Calculated properties

formula; space group; case; method; remark; result
orthorhombic InNiO3 (001); Pnma, No. 62; 5.1 Å film; DFT (r2SCAN); -; net magnetic moment 0.20 μB/atom
rhombohedral Ga6AlAs6Sb; R3m, No. 160; neutral arsenic monovacancy (site 5 of 6), 42-atom cell, from the pure elements; DFT (PBEsol); -; formation energy 3.09 eV
tetragonal TiRuIrSn; I-4m2, No. 119; -; AM05; -; density of states within about 0.4 eV of the Fermi level 0.389 states/eV per atom
trigonal BaFeO6I; P312, No. 149; -; DFT (PBEsol); not the ground state; "shear modulus (Hill average) 36.09 GPa; Young's modulus (Hill average) 95.45 GPa; elastic constant C11 174.7 GPa; elastic constant C12 92.26 GPa; elastic constant C13 50.97 GPa; elastic constant C33 108.7 GPa"
monoclinic La2Zr2GeO9; C2/m, No. 12; fluorine at the oxygen position (site 7 of 7), 1 in 18; hybrid DFT (HSE06); -; "calculated widest gap near the Fermi level 5.229 eV; calculated gap between filled and empty levels 0.000 eV"
LaFe2Si; R3m; neutral Si-on-Fe antisite (site 1 of 2), 32-atom cell; DFT (PBEsol); doubtful; net spin moment of the cell 12.63 μB
orthorhombic TaIrSi (001); Pnma, No. 62; 7.3 Å film; HSE12s; -; calculated band gap 0.00 eV
rhombohedral Co3Ag2Cu2 (11-20); R3m, No. 160; 6.5 Å film; DFT (r2SCAN); -; work function 4.26 eV
rhombohedral Na2Li2PbSb2 (10-11); R-3m, No. 166; 8.4 Å film; DFT (r2SCAN); -; surface energy 0.51 J/m2
Ta5Mo4Pt; P4/mmm; (101) surface, 9.5 Å film; hybrid DFT (HSE06); -; density of states within about 0.2 eV of the Fermi level 0.607 states/eV per atom
tetragonal CaRh2Al2 (100); P4/mbm, No. 127; 3.7 Å film; PBEsol+DMFT; -; calculated band gap 0.00 eV
Al6P5Sb; C2; -; MACE-MPA-0+D3(BJ) (machine-learned potential); -; "shear modulus (Hill average) 41.96 GPa; Young's modulus (Hill average) 109.7 GPa; Poisson's ratio (Hill average) 0.307; Vickers hardness (empirical estimate) 6.336 GPa; longitudinal speed of sound in a polycrystal 7.284 km/s; transverse speed of sound in a polycrystal 3.842 km/s"
tetragonal Rh2PdZn9; P4/mmm, No. 123; neutral palladium monovacancy, 48-atom cell, from the pure elements; hybrid DFT (HSE06); doubtful: it includes the strain energy of another functional's geometry; formation energy 1.54 eV
KGeVCl6; P312; (11-20) surface, 9.8 Å film; DFT (r2SCAN); -; electron affinity 5.69 eV
NpTe; Fm-3m; (110) surface, 8.6 Å film; PET-OMat-S (machine-learned potential); -; surface energy 0.73 J/m2
Y2CF2; P-3m1; (11-20) surface, 10.9 Å film; DFT (r2SCAN); -; calculated band gap 1.44 eV